First-principles data

InGeTe3 (space group R-3), (0001) face by r²SCAN+rVV10 -> surface energy 0.14 J/m2
SrTa4O11 (space group P6322), (11-20) face by DFT-r2SCAN -> surface energy 1.17 J/m2
La4Bi2O9 (space group P1), (1 1 0) face by DFT-r2SCAN -> surface energy 0.59 J/m2
Cu2BeSiTe4 (space group I-4), (101) surface by DFT-r2SCAN -> surface energy 0.43 J/m2
LiMgAlMo3O12 (space group R-3), (01-15) face by DFT-r2SCAN -> surface energy 0.51 J/m2
LaNb3O9 (space group C2/m), (001) surface by r²SCAN+rVV10 -> surface energy 1.12 J/m2
orthoenstatite-type MgGeO3, (0 2 1) face by DFT-r2SCAN -> surface energy 1.00 J/m2
Sc3AsTe3 (space group Pm-3m), (1 0 0) face by r²SCAN+rVV10 -> surface energy 0.54 J/m2
CaNi2Zn3 (space group P6/mmm), (30-31) face, NSP calculation by DFT-r2SCAN -> surface energy 1.33 J/m2
η-carbide-type W3Co3N, (1 1 0) face by DFT-r2SCAN -> surface energy 2.95 J/m2
Ta6Nb5Rh (space group Immm), (0 0 1) face by DFT-PBEsol -> surface energy 2.52 J/m2
ZrGe2 (space group Cmcm), (1 3 0) face by DFT-PBEsol -> surface energy 1.47 J/m2